* Cu2ZnAlTe4 [#121], Cl incorporated on the Te sublattice, 1/16 substitution: r²SCAN N(E) within ~0.4 eV of EF 0.395 states/eV per atom
* PdAgTl2Cl6 [#87], Cd incorporated on the Tl sublattice, 1/6 substitution: TASK N(E) within ~0.4 eV of EF 0.226 states/eV per atom
* LiIrBi2O6 [#146], Ge incorporated on the Bi sublattice (site 2 of 2), 1/6 substitution: rMS-RPBEl N(E) within ~0.4 eV of EF 0.397 states/eV per atom
* KNi2Sb2P2 [#71], Al incorporated on the Ni sublattice, 25% Al-doped: r²SCAN N(E) within ~0.4 eV of EF 0.323 states/eV per atom
* Ti6BP2 [P-62m], neutral H interstitial, 27-atom cell: HISS N(E) within ~0.4 eV of EF 0.232 states/eV per atom
* ZrTiMoCu [#216], Cr incorporated on the Ti sublattice, 1/8 substitution: r²SCAN N(E) within ~0.4 eV of EF 0.739 states/eV per atom, degree of spin polarisation around EF 7.82 %, maximum site-projected spin moment 3.053 μ_B
* CuInTe2 [R3m], neutral In-on-Cu antisite, 28-atom cell: HSE06 N(E) within ~0.4 eV of EF 0.239 states/eV per atom
* CaIrPtSi2 [Cmme], Ru substituting for Ir, 1 in 6: PBEsol N(E) within ~0.4 eV of EF 0.385 states/eV per atom
* La2Pt3InGa4 [#115], neutral Ga antisite on the La site, 30-atom simulation cell: r²SCAN N(E) within ~0.4 eV of EF 0.501 states/eV per atom
* Mg3NbFe8 [#8], Pt incorporated on the Fe sublattice (site 3 of 4), 1/24 substitution: HSE06 N(E) within ~0.4 eV of EF 0.435 states/eV per atom, degree of spin polarisation around EF -17.14 %, total magnetic moment per cell 58.63 μ_B, maximum site-projected spin moment 3.151 μ_B
* NbMn2S6, As substituting for S (next to 1 Mn and 2 Nb) in a sheet, 1 in 18: HSE06 N(E) within ~0.4 eV of EF 0.060 states/eV per atom, degree of spin polarisation around EF 70.96 %, maximum site-projected spin moment 3.874 μ_B
* TiAl (titanium monoaluminide) [#156], Nb incorporated on the Ti sublattice (site 1 of 5), 1/20 substitution: r2SCAN-L N(E) within ~0.4 eV of EF 0.875 states/eV per atom
* YAlGe [#139], neutral Al vacancy, 30-atom simulation cell: r2SCAN+rVV10 N(E) within ~0.4 eV of EF 0.338 states/eV per atom
* ordered Sc3In0.25Al0.75 [#123], Ge incorporated on the Al sublattice (site 2 of 2), 1/6 substitution: r²SCAN N(E) within ~0.4 eV of EF 1.338 states/eV per atom
* TiVMo2N4 [P3m1], Sn substituting for V, 1 in 4: HSE12s (remark: doubtful: the cells may differ in a second way, such as a distortion that only some of them made, so their differences needn't come from the stated change) N(E) within ~0.4 eV of EF 0.305 states/eV per atom
* Si6GeSn5 [#8], neutral Si antisite on the Sn site (site 4 of 5), 36-atom simulation cell: PBEsol N(E) within ~0.4 eV of EF 0.120 states/eV per atom
* WC-type ZrSe, neutral Se antisite on the Zr site, 54-atom simulation cell: HSE12s N(E) within ~0.4 eV of EF 0.200 states/eV per atom
* Sr2PdNi3Sn4 [#115], neutral Ni antisite on the Sn site (site 3 of 3), 30-atom simulation cell: r2SCAN+rVV10 N(E) within ~0.4 eV of EF 0.609 states/eV per atom
* Fe3Pd2Pt2Ni2 [Cm]: PBEsol N(E) within ~0.4 eV of EF 0.941 states/eV per atom, degree of spin polarisation around EF -40.35 %, maximum site-projected spin moment 3.015 μ_B, energy relative to the composition-weighted average of Fe3Pt4Ni2 and Fe3Pd4Ni2 in their C2/m forms -5.784 meV/atom
* Ti2WTa2C5 [#166], neutral Ta vacancy, 40-atom simulation cell: r²SCAN N(E) within ~0.4 eV of EF 0.249 states/eV per atom
* Ti5Co [#194]: PBEsol N(E) within ~0.4 eV of EF 1.207 states/eV per atom
* InGa2B2Sb5 [#8]: r²SCAN N(E) within ~0.4 eV of EF 0.104 states/eV per atom
* L12 titanium trialuminide [#221], Ta incorporated on the Ti sublattice, 1/8 substitution: WC N(E) within ~0.4 eV of EF 0.564 states/eV per atom
* CaTi2O4 [#63], Cd incorporated on the Ti sublattice, 1/12 substitution: r2SCAN+SOC N(E) within ~0.4 eV of EF 0.392 states/eV per atom
* Sc2Rh5ZnB2 [P4/mbm], neutral B-on-Zn antisite, 40-atom cell: r²SCAN N(E) within ~0.4 eV of EF 0.335 states/eV per atom
* FeGa5 [#140], Mn incorporated on the Fe sublattice, 1/8 substitution: r²SCAN N(E) within ~0.4 eV of EF 0.390 states/eV per atom, degree of spin polarisation around EF -35.12 %, total magnetic moment per cell 13.14 μ_B, maximum site-projected spin moment 2.480 μ_B
* Mg14AgIn [#123], neutral interstitial N, 32-atom simulation cell: r²SCAN N(E) within ~0.4 eV of EF 0.376 states/eV per atom
* V2TaNb2C5 [#12], neutral vanadium vacancy, 30-atom simulation cell: r²SCAN N(E) within ~0.4 eV of EF 0.335 states/eV per atom
* CsAgCl3 [I4/mmm], neutral Cl vacancy (5-fold site), 40-atom cell: r2SCAN-L N(E) within ~0.4 eV of EF 0.252 states/eV per atom
* Ta2RuCo3 [P63/mmc]: r²SCAN N(E) within ~0.4 eV of EF 1.106 states/eV per atom, degree of spin polarisation around EF -13.39 %, maximum site-projected spin moment 1.485 μ_B
* IrCuAl2 [#225]: PBEsol N(E) within ~0.4 eV of EF 0.374 states/eV per atom
* Ta2N [P-31m], P substituting for N (site 2 of 2), 1 in 9: PBEsol N(E) within ~0.4 eV of EF 0.394 states/eV per atom